We ran r2SCAN on HfTiMnCo (F-43m) and found that its L* is 78, its a* coordinate in CIELAB color space is 0.00, its yellowness (b*) is -3 and its CIELAB chroma is 3.
We ran r2SCAN on Ca$_3$Pd$_3$Cu$_2$ (Cmcm, #63) and found that its L* is 76, its a* coordinate in CIELAB color space is 1, its yellowness (b*) is 8 and its CIELAB chroma is 8.
We ran r2SCAN on Pt8Cu2In (C2/m) and found that its L* is 86, its a* coordinate in CIELAB color space is 0.00, its yellowness (b*) is 4 and its CIELAB chroma is 4.
We ran r2SCAN on TiIr (Cmcm) and found that its L* is 79, its a* coordinate in CIELAB color space is 1, its yellowness (b*) is 0.00 and its CIELAB chroma is 1.
We ran r2SCAN on Zr3Pd2PtGa3 (P-6) and found that its L* is 79, its a* coordinate in CIELAB color space is -3, its yellowness (b*) is 5 and its CIELAB chroma is 6.
We ran r2SCAN on Sc8P3OS3 (R-3m) and found that its L* is 62, its a* coordinate in CIELAB color space is 4, its yellowness (b*) is -1 and its CIELAB chroma is 4.
When SrCu$_2$Ge$_2$ (P4/nmm, #129) is calculated with r2SCAN, the L* is 80, the a* coordinate in CIELAB color space is -1, the yellowness (b*) is 32 and the CIELAB chroma is 32.
We ran r2SCAN on BaCa$_2$Mg$_2$Ga$_2$ (R$\bar{3}$m, #166) and found that its L* is 77, its a* coordinate in CIELAB color space is -1, its yellowness (b*) is 4 and its CIELAB chroma is 4.
We ran r2SCAN on Ni$_2$AuAl$_2$ (P4/mbm, #127) and found that its L* is 79, its a* coordinate in CIELAB color space is -1, its yellowness (b*) is 0.00 and its CIELAB chroma is 1.
We ran r2SCAN on ZrCuGe$_2$ (P4/nmm, #129) and found that its L* is 79, its a* coordinate in CIELAB color space is -3, its yellowness (b*) is 6 and its CIELAB chroma is 7.
When V$_4$Mo$_3$Ru (P4/mmm, #123) is calculated with r2SCAN, the L* is 82, the a* coordinate in CIELAB color space is 1, the yellowness (b*) is 3 and the CIELAB chroma is 3.
We ran r2SCAN on MgAuZn4 (Cmcm) and found that its L* is 91, its a* coordinate in CIELAB color space is 2, its yellowness (b*) is -1 and its CIELAB chroma is 2.